Within PBEsol ΔSCF on r2SCAN+rVV10 geometries, a surface As atom (bonded to 3 Ga, and to Mo of the adsorbate; 0.3 Å below the adsorbate-free surface's top heavy atom) beside the adsorbed product of the step MoO2Cl2 → MoO2Cl* + Cl* on clean (110) surface of GaAs (areal coverage of 0.74 per square nanometer) (remark: its lab check passed, but had no case like this; its calibration, in a metal, may not carry over; the product may have lower forms) is found to have an As 3d5/2 BE (vs. E_vac of the adsorbate-free surface, one-point calibration to experiment) of 46.21 eV.